DFT results

Calculations on holes in AgCd2InS4 (space group I-42m) with HSE06+SOC yield a S (300 K, doping 1e+18 cm⁻³) of 526 μV K⁻¹, a S (300 K, doping 1e+19 cm⁻³) of 335 μV K⁻¹, a S (300 K, doping 1e+20 cm⁻³) of 179 μV K⁻¹ and a S (300 K, doping 1e+21 cm⁻³) of 72 μV K⁻¹.